{"compound": "Mg2Ta2Ir3", "space_group": "R-3m", "system": "Ru_Ir defect (11-fold site), 1-in-12 replacement", "method": "r2SCAN", "a [angstrom]": 4.437, "c [angstrom]": 21.64, "avg. dopant–NN distance (11 neighbors) [angstrom]": 2.796, "ΔV_atom/V_atom [%]": -0.184}
{"compound": "SrCa3Rh", "space_group": "P-1", "system": "neutral Vac_Rh defect, 30-atom supercell", "method": "r2SCAN", "near-Fermi-level density of states (DOS, window half-width ≈ 0.4 eV) [states/eV per atom]": 0.739}
{"compound": "Hg3STe2", "space_group": "I-4m2", "system": "As_S defect, 1-in-5 replacement", "method": "HSE06", "largest local magnetic moment (spin contribution) [μ_B]": 0.223}
{"compound": "Al2SiS", "space_group": "I-42d", "system": "(110) surface, 3.9 Å film", "method": "WC", "E_vac − E_CBM [eV]": 3.78}